An O vacancy (charge +1; the missing O was bonded to 2 In, 1 Ga and 1 Zn; nearest metals Ga at 1.8 Å, Zn at 2.3 Å, In at 2.4 Å, In at 3.1 Å and Ga at 3.7 Å) in amorphous InGaZnO4 of low density (5.24 g/cm³) was studied in HSE06 on r²SCAN geometries (remark: not checked against measurements; a learned potential made the glass; this form is never the stable one in HSE06), where its rms width of the whole ESR spectrum from In, Ga and H hyperfine coupling equals 85.8 mT, its RMS field spread σB of the whole In, Ga and H EPR hyperfine pattern about its center of gravity (largest single-nucleus contribution excluded) equals 28.3 mT and its spin PR (fraction of the ~170-atom supercell) equals 0.032.